First-principles data

Q: What does r2SCAN+rVV10 give for α-B6O(0001) covered by hexagonal Ru(0001)?
A: The closest atomic contact across the interface is 2.08 Å and the interface dipole barrier is -0.439 eV.